DFT-HSE06 predicts that the (100) surface of Pd3Bi [Pmma] (16.4 Å film) has a calculated energy gap of 0.00 eV.